Q: What does DD-PBE0 on HSE06 geometries give for V_Ga in ZB gallium monoarsenide (charge -2, spin 1/2, about C3v symmetry, nucleus: As with 3 Ga at 2.45 to 2.46 Å, with the most spin) (remark: sensitive to the k-mesh; rough, as it's sensitive to the k-mesh)?
A: The ⁷⁵As NQCC is 63.6 MHz.